First-principles data

formula	space group	case	method	remark	result
gaseous NbO(OH)2	-	name: dihydroxooxoniobium	binary-encounter-Bethe (BEB) theory on G0W0 levels//ωB97X-D3(BJ)	not checked against measurements	electron-impact ionisation rate coefficient for Maxwellian electrons at kT = 2 eV 3.3e-16 m³/s; electron-impact ionisation rate coefficient for Maxwellian electrons at kT = 3 eV 2.3e-15 m³/s; electron-impact ionisation rate coefficient for Maxwellian electrons at kT = 5 eV 1.4e-14 m³/s; electron-impact ionisation rate coefficient for Maxwellian electrons at kT = 10 eV 7.1e-14 m³/s
hydroxylated monoclinic ZrO2(001) slab carrying 7.5 bridging OH groups per square nanometer	-	band of the Zr-O stretch of OH bonded to two Zr (mixed with the bend of OH bonded to two Zr; one mode per cell) at the reacting site after the step O-H* + MoO2Cl2 → O-MoO2Cl* + HCl, A_cell = 1.1 nm²	r²SCAN+rVV10	the product may have lower forms; less sure, as it couples to atoms that were held	proportion of the band due to the named motion 56 %
niobium disilicide	P6_222	unsupported (10-11) film with a thickness of 0.78 nm, made, 20 atomic layers, symmetric Si termination, as-cut d_12 = 0.67 Å to the subsurface Si layer, T = 300 K, I ∥ [1-210]	r2SCAN	not checked against measurements; partly reconstructed from the ideal cut	ballistic-limit G/W 1.66 G₀/nm; Sharvin conductance per unit cross section G_Sh/A 0.164 ×10¹⁵ S/m²; specific ballistic conductance (G/A) divided by its bulk value 0.459; σ/σ_bulk (same constant τ) 0.299
single Ni impurity atom in amorphous BN with sp² bonding	-	total cell charge +2, mean over cells of the lowest-energy site	r2SCAN	the glass is a bond-switching model	Bader charge of Ni 1.01 e; total spin moment M_tot 1.3 Bohr magnetons